## In3AsSb2 (space group Imm2), +0.75% uniaxial strain along [100]
MACE-MPA-0 (machine-learned potential) results
energy relative to the unstrained cell: 0.300 meV/atom
uniaxial stress, positive in tension: 0.373 GPa